monoclinic Ba₂HgI₆ (P2₁/c) / r2SCAN+rVV10 (remark: without LO-TO splitting) / highest zone-center phonon: 156 cm-1